{"compound": "YCuF6", "space_group": "R-3, #148", "system": "Cd replacing Cu, sublattice concentration 1/4", "method": "r2SCAN", "a [Å]": 5.210, "c-axis lattice parameter [Å]": 14.52, "mean distance between the dopant and its 6 nearest neighbours [Å]": 2.108, "volumetric strain based on volume per atom [%]": 3.600}
{"compound": "La3Pd5Si", "space_group": "C2/m, #12", "method": "r2SCAN", "a [Å]": 10.72, "b-axis lattice constant [Å]": 13.20, "c-axis lattice parameter [Å]": 7.485}
{"compound": "ZnN6", "space_group": "C2, #5", "method": "r2SCAN", "a [Å]": 10.97, "b-axis lattice constant [Å]": 5.633, "c-axis lattice parameter [Å]": 7.184, "lattice parameter β (conventional cell) [°]": 117.4}
{"compound": "Ag4CuIn", "space_group": "P3m1, #156", "method": "r2SCAN", "a [Å]": 2.972, "c-axis lattice parameter [Å]": 13.62}